First-principles data

1. Ag2ZnSiS2Se2 (Fmm2): HSE06 electron band mass 0.19 m₀
2. CdAl<sub>2</sub>O<sub>4</sub> (P-42m): PBEsol (remark: doubtful: two programs disagree under PBEsol) n<sub>e</sub> − n<sub>o</sub> 0.042
3. FeSi-type CoSi, -2.4% strain applied along the [110] axis: PBEsol mean atomic volume 10.4 Å³ per atom
4. LaYRu<sub>2</sub>Si<sub>2</sub> (P4mm): PBEsol in-plane ρλ product 20.95 10⁻¹⁶ Ω m², ρ<sub>0λ</sub> along c 14.10 10⁻¹⁶ Ω m², Voigt-Reuss-Hill Poisson ratio ν<sub>VRH</sub> 0.267, speed of sound (longitudinal, polycrystalline) 4.848 km/s, polycrystalline transverse sound velocity 2.732 km/s, Debye temperature from elastic constants 334.4 K
5. ordered Ba<sub>0.5</sub>Sr<sub>1.5</sub>CdSb<sub>2</sub> (Cm): SevenNet-0 (machine-learned potential) (remark: doubtful: it relaxed to a cell whose proportions differ from the given one's by over 8%) Hill shear modulus 9.71 GPa, Young's modulus (Voigt–Reuss–Hill average) 25.81 GPa, highest Γ-point phonon frequency of the simulation cell 127.2 cm-1, ΔE<sub>mix</sub> vs. Cmc21 Ba<sub>2</sub>CdSb<sub>2</sub> and Cmc21 Sr<sub>2</sub>CdSb<sub>2</sub> 5.586 meV/atom, Voigt-Reuss-Hill Poisson ratio ν<sub>VRH</sub> 0.329, speed of sound (longitudinal, polycrystalline) 2.741 km/s
6. Ru<sub>3</sub>Zn (Pmmm): rev-vdW-DF2 mean atomic volume 13.6 Å³ per atom
7. Sr4CdO5 (I4/mmm): MACE-MPA-0 (machine-learned potential) compression modulus 88 GPa
8. CaCd<sub>2</sub>Ga<sub>2</sub>N<sub>4</sub> (Cm), same cell size and shape as CaMg<sub>2</sub>Ga<sub>2</sub>N<sub>4</sub>: r²SCAN (remark: doubtful) static dielectric constant ε<sub>0</sub> 16.5
9. SrPbWO<sub>6</sub> (P312): optB86b-vdW formation enthalpy -2.12 eV/atom
10. LaAu<sub>2</sub>ZnGe<sub>2</sub> (P-3m1): PBEsol formation enthalpy -0.50 eV/atom
11. ordered Mn<sub>2</sub>FeGe<sub>0.5</sub>Si<sub>0.5</sub> (P-4m2), at a pressure of 4 GPa: r²SCAN (remark: doubtful; without LO-TO splitting) ω<sub>max</sub>(Γ) 344 cm-1
12. TaGeSe2 (P-6m2): HSE06 calculated VBM–CBM gap 0.00 eV
13. Zr<sub>3</sub>S<sub>4</sub>Te<sub>2</sub> (P3m1), (0001) in-plane biaxial strain of -2%: r2SCAN+D3(BJ) lowest ω<sub>opt</sub>(Γ) (< 0 if imaginary) 21.07 cm-1
14. Sr2PtAl (R3m), +2% uniaxial strain along [11-20]: HSE06 electronic DOS in a window of about ±0.2 eV centered on the Fermi energy 0.664 states/eV per atom, Fermi velocity averaged over the Fermi surface 5.242 10⁵ m/s, uniaxial stress σ (positive in tension) 0.714 GPa
15. KAlGeO<sub>4</sub> (I-4): SevenNet-0+D3(BJ) (machine-learned potential) lowest ω<sub>opt</sub>(Γ) (< 0 if imaginary) 101.9 cm-1
16. MgCdZnTe3 (Imm2): PET-MAD-S 1.6 (machine-learned potential) mean atomic volume 32.3 Å³ per atom